Q: What does harmonic transition-state theory on rev-vdW-DF2 give for the reaction Ir(C2H4)2(acac)* → Ir(C2H4)2* + acac* on Ir(111) precovered with 6.2 CH3 per nm² (1.61 nm² cell, acac: acetylacetonate) (remark: this method missed its lab check on clean surfaces' barriers; may be too fast, as any rise to the separated fragments isn't counted)?
A: The log10 of the forward rate constant in s⁻¹ (200 °C) is -4.5, the log10 of the forward rate constant in s⁻¹ (300 °C) is -2.0, the log10 of the forward rate constant in s⁻¹ (400 °C) is -0.2 and the log10 of the reaction probability per collision from the gas (300 °C, if the layer doesn't block it) is -14.4.

Q: What does harmonic transition-state theory on r²SCAN+rVV10//rev-vdW-DF2 give for the reaction Rh(acac)(CO)2* + O* → Rh(acac)(CO)* + CO2* on Rh(100) (acac: acetylacetonate) (remark: the same calculation in rev-vdW-DF2 missed its lab check on barriers)?
A: The log10 of the forward rate constant in s⁻¹ (200 °C, per site at unit coverages) is -7.0, the log10 of the forward rate constant in s⁻¹ (300 °C, per site at unit coverages) is -3.3, the log10 of the forward rate constant in s⁻¹ (400 °C, per site at unit coverages) is -0.8 and the log10 of the backward rate constant in s⁻¹ (300 °C, per site at unit coverages) is 2.9.